Simulation summary

Formula & Symmetry & Case & Functional & Formation energy from the elements [eV atom⁻¹] & measured \\
\hline
CrSr$_3$SbO$_7$ & I4mm, no. 107 & - & r2SCAN+U & -2.67 & - \\
SnMgCs$_2$O$_4$ & I$\bar{4}$, no. 82 & - & r2SCAN & -1.99 & - \\
RbCuHfS3 & Cmcm & - & r2SCAN & -1.48 & - \\
AlNiSc$_4$Si$_4$ & Amm2, no. 38 & non-spin-polarized & r2SCAN & -0.77 & - \\
BiCd$_4$O$_{10}$B$_3$ & Cm, no. 8 & - & r2SCAN & -1.87 & - \\
FeMn$_2$Si & F$\bar{4}$3m, no. 216 & - & r2SCAN & -0.22 & - \\
Ni4Ga5 & C2/m & - & PBE & -0.37 & - \\
Hg9O8F2 & P-1 & no spin & r2SCAN+D4 & -0.61 & - \\
dibarium ferrite & Imma, no. 74 & - & r2SCAN & -2.32 & - \\
Li2NiF5 & C2/m & - & r2SCAN+U & -2.54 & - \\
MgNiO$_6$H$_6$ & R3, no. 146 & - & r2SCAN+rVV10 & -1.32 & - \\
Bi$_9$In$_2$Cd$_7$La$_2$ & Cm, no. 8 & - & r2SCAN & -0.23 & - \\
Pd$_4$Rb$_3$F$_{12}$ & P4/mmm, no. 123 & - & r2SCAN & -1.99 & - \\
double perovskite barium manganese tungstate & - & - & HSE06 & -2.62 & - \\
Nb$_2$ZrEu$_2$O$_{10}$ & I4$_1$/a, no. 88 & - & r2SCAN & -3.25 & - \\
dilithium carbonate & Cmc2$_1$, no. 36 & - & PBE0 & -1.95 & Li2CO3 (C2/c): formation enthalpy -1215.9 kJ/mol (298 K) \\
ScIn2Sn & P4/mmm & no spin & r2SCAN & -0.34 & - \\
Pb$_3$Zn$_4$Ba$_4$Sb$_4$ & P$\bar{4}$2m, no. 111 & - & r2SCAN & -0.56 & - \\
MoLa$_2$O$_6$ & R$\bar{3}$, no. 148 & - & r2SCAN & -3.02 & - \\
Swarts reagent & Pm$\bar{3}$m, no. 221 & - & r2SCAN+rVV10 & -2.30 & SbF3 (orthorhombic, Ama2): formation enthalpy -915.5 kJ/mol (298 K) \\
Ti$_5$O$_{16}$S$_2$ & I222, no. 23 & - & HSE06 & -2.51 & - \\
BaHgO2 & R-3m & - & r2SCAN+rVV10 & -1.79 & - \\
calcium dioxide & C2/c, no. 15 & - & r2SCAN & -2.16 & CaO2 (I4/mmm): formation enthalpy -157.5 kcal/mol \\
CaRbAs & F$\bar{4}$3m, no. 216 & - & r2SCAN+rVV10 & -0.61 & - \\
CuRb$_5$O$_2$S & P4/mmm, no. 123 & - & r2SCAN+rVV10 & -1.18 & - \\
CaBa$_2$ & P$\bar{3}$m1, no. 164 & - & r2SCAN+rVV10 & 0.04 & - \\
AuAgTl$_2$Cl$_4$ & Fmmm, no. 69 & - & r2SCAN & -0.82 & - \\
KMgBe3F9 & P63 & - & r2SCAN0 & -3.64 & - \\
Li3Pd2Tl & P-62m & - & r2SCAN & -0.34 & - \\
gadolinium orthoborate & P2$_1$/c, no. 14 & - & r2SCAN & -3.28 & - \\
PdIr$_3$Co$_2$Fe$_2$ & R3m, no. 160 & - & r2SCAN & 0.00 & - \\
hafnium dinitride & P6$_3$/mmc, no. 194 & - & r2SCAN+D4 & -0.77 & - \\